{"formula": "W3Ag", "sg": "P2/m", "xc": "PET-MAD-S 1.6 (machine-learned potential)", "heat of formation [eV/atom]": 0.5}